DFT results

Formula & Symmetry & Theory & Result \\
\hline
CsCoMo2O8 & C2/m & r2SCAN+U & nearest neighbours (Mo–O) 1.73 Å; nearest neighbours (Co–O) 1.87 Å; nearest neighbours (Cs–O) 3.17 Å \\
Ba2LuTcO6 & Fm-3m & r²SCAN & nearest neighbours (Tc–O) 1.97 Å; nearest neighbours (Lu–O) 2.18 Å; nearest neighbours (Ba–O) 2.94 Å \\
ordered Rb0.5K0.5I & R-3m & r2SCAN+rVV10 & nearest neighbours (K–I) 3.52 Å; nearest neighbours (Rb–I) 3.64 Å \\
CsPbBiCl6 & P312 & r2SCAN+rVV10 & nearest neighbours (Bi–Cl) 2.72 Å; nearest neighbours (Pb–Cl) 2.89 Å; nearest neighbours (Cs–Cl) 3.43 Å \\
K2Cr2O7 (potassium dichromate) & C2/c & r²SCAN & nearest neighbours (Cr–O) 1.60 Å; nearest neighbours (K–O) 2.76 Å \\
Cu5Au6Ga & P2/m & r²SCAN & nearest neighbours (Cu–Au) 2.67 Å; nearest neighbours (Au–Ga) 2.69 Å \\
K7(O2)6Cl & R-3 & r²SCAN & nearest neighbours (O–O) 1.33 Å; nearest neighbours (K–O) 2.76 Å; nearest neighbours (K–Cl) 3.15 Å \\
Y2HfIr3 & P4/mmm & r²SCAN & nearest neighbours (Hf–Ir) 2.79 Å; nearest neighbours (Y–Ir) 2.94 Å \\
MnAl (manganese aluminum) & Pmma & r²SCAN & nearest neighbours (Mn–Al) 2.65 Å \\
Co2TiIn & P4/mmm & r²SCAN & nearest neighbours (Co–Ti) 2.55 Å; nearest neighbours (Co–In) 2.75 Å \\
Sr3Pt4Sn4 & I-43m & r²SCAN & nearest neighbours (Pt–Sn) 2.57 Å; nearest neighbours (Sr–Pt) 3.39 Å \\
orthorhombic perovskite GdRuO3 & - & r²SCAN & nearest neighbours (Ru–O) 2.02 Å; nearest neighbours (Gd–O) 2.27 Å \\
GaHf3N2 & P63/mmc & r²SCAN & nearest neighbours (Hf–N) 2.24 Å; nearest neighbours (Ga–Hf) 2.86 Å \\
CsRb2BO3 & Pmmn & r²SCAN & nearest neighbours (B–O) 1.39 Å; nearest neighbours (Rb–O) 2.75 Å; nearest neighbours (Cs–O) 3.07 Å \\
FrYbSe2 & R-3m & r2SCAN+rVV10 & nearest neighbours (Yb–Se) 2.86 Å; nearest neighbours (Fr–Se) 3.63 Å \\
Sr2CoRuO6 & C2/m & r2SCAN+U & nearest neighbours (Co–O) 1.87 Å; nearest neighbours (Ru–O) 1.94 Å; nearest neighbours (Sr–O) 2.60 Å \\
C20H24N2O14Rb2 & P-1 & r2SCAN+rVV10 & nearest neighbours (O–H) 0.97 Å; nearest neighbours (C–H) 1.08 Å; nearest neighbours (C–O) 1.22 Å; nearest neighbours (C–C) 1.38 Å; nearest neighbours (C–N) 1.39 Å; nearest neighbours (Rb–O) 2.84 Å \\
LaPdCd & P-62m & r²SCAN & nearest neighbours (Pd–Cd) 2.81 Å; nearest neighbours (La–Pd) 3.13 Å \\
NaMnInCl4 & P21/m & r2SCAN+U+rVV10 & nearest neighbours (Mn–Cl) 2.35 Å; nearest neighbours (Na–Cl) 2.78 Å; nearest neighbours (In–Cl) 2.97 Å \\
TaNbVO6 & P-31c & r2SCAN+U & nearest neighbours (Nb–O) 2.00 Å; nearest neighbours (Ta–O) 2.00 Å; nearest neighbours (V–O) 2.10 Å \\
AgAu7Ga3 & C2/m & r²SCAN & nearest neighbours (Au–Ga) 2.54 Å; nearest neighbours (Ag–Au) 2.85 Å \\
delafossite AgRhO2 & R-3m & r²SCAN & nearest neighbours (Rh–O) 2.04 Å; nearest neighbours (Ag–O) 2.10 Å \\
NiRh3Ga2 & P-3m1 & r²SCAN & nearest neighbours (Rh–Ga) 2.52 Å; nearest neighbours (Ni–Rh) 2.58 Å \\
FrTlNiF6 & Imma & r2SCAN+U & nearest neighbours (Ni–F) 1.95 Å; nearest neighbours (Tl–F) 2.15 Å; nearest neighbours (Fr–F) 3.16 Å \\